Computed values

Formula & Case & Functional & Remark & Result \\
\hline
hydroxylated monoclinic HfO2(-111), with 2.3 terminal OH and 2.3 bridging OH per nm² & Sn atom (in C4H12N2Sn; bonded to 2 N, and to 2 O of the surface) of the adsorbed product of the step O-H* + O-Sn(NMe2)3* → (O)2Sn(NMe2)2* + HNMe2 (earlier: Sn(NMe2)4 binds at O-H and loses NMe2 as HNMe2), coverage 0.76 per nm² & r2SCAN ΔSCF on r2SCAN+rVV10 geometries & its lab check passed, but had no case like this; its calibration, in a metal, may not carry over; the product may have lower forms & core-level Sn 3d5/2 binding energy (from the vacuum level of the adsorbate-free surface, calibrated to one measured line) 491.85 eV \\
bare W(110) & Sn atom (bonded to 4 W of the surface) of reacted SnCl4 (split into Sn (on W) and 4 × Cl (on W)), coverage 0.88 per nm² & PBEsol ΔSCF on r2SCAN+rVV10 geometries & its lab check passed, but had no case like this; its calibration, in a metal, may not carry over; other products may be lower & core-level Sn 3d5/2 binding energy (from the Fermi level, calibrated to one measured line) 484.13 eV \\
hydroxyl-terminated bixbyite In2O3(111) with 3.4 bridging OH groups per square nanometer & Sn atom (in C4H13N2OSn; bonded to O and 2 N, and to 2 O of the surface) of the adsorbed product of the step O-Sn(NMe2)3* + H2O → O-Sn(NMe2)2(OH)* + HNMe2 (earlier: Sn(NMe2)4 binds at O-H and loses NMe2 as HNMe2), surface coverage 0.56 nm⁻² & PBEsol ΔSCF on r2SCAN+rVV10 geometries & its lab check passed, but had no case like this; its calibration, in a metal, may not carry over; the product may have lower forms & core-level Sn 3d5/2 binding energy (from the vacuum level of the adsorbate-free surface, calibrated to one measured line) 490.25 eV \\
hydroxylated (0001) slab of wurtzite ZnO (bridging OH: 5.6 nm⁻²) & Sn atom (in C3H9O3Sn; bonded to 3 O, and to 2 O of the surface) of the adsorbed product of the step O-H* + Sn(OMe)4 → O-Sn(OMe)3* + MeOH, surface coverage 0.92 nm⁻² & r2SCAN ΔSCF on r2SCAN+rVV10 geometries & its lab check passed, but had no case like this; the slab has an unscreened polarization field; the slab's own field lowers the top's lines by roughly 0.2 eV against the substrate's; its calibration, in a metal, may not carry over; the product may have lower forms & core-level Sn 3d5/2 binding energy (from the vacuum level of the adsorbate-free surface, calibrated to one measured line) 489.66 eV \\
a-Al2O3-coated a-InGaZnO4 & added Sn atom (bonded to 5 O at 1.96 to 2.13 Å; 0.5 Å into the amorphous InGaZnO4 from the interface) at Sn on Ga's site with added H (charge +2; 1.1 Å into the amorphous InGaZnO4 from the interface) in a stack & PBEsol ΔSCF on HSE06 geometries & atoms' shifts narrowly missed their lab check; one small model of the interface; includes a wider rearrangement of the stack & core-level Sn 3d5/2 binding energy (from the valence band maximum of amorphous InGaZnO4, calibrated to one measured line) 485.86 eV \\
Ir(111), with a quarter layer of O in fcc hollows (2×2) & Sn atom (in ClSn; bonded to Cl, and to 3 Ir of the surface) of reacted SnCl4 (split into ClSn (on Ir) and 3 × Cl (on Ir)), coverage 0.98 per nm² & RPBE ΔSCF on r2SCAN+rVV10 geometries & its lab check passed, but had no case like this; its calibration, in a metal, may not carry over; other products may be lower & core-level Sn 3d5/2 binding energy (from the Fermi level, calibrated to one measured line) 485.56 eV \\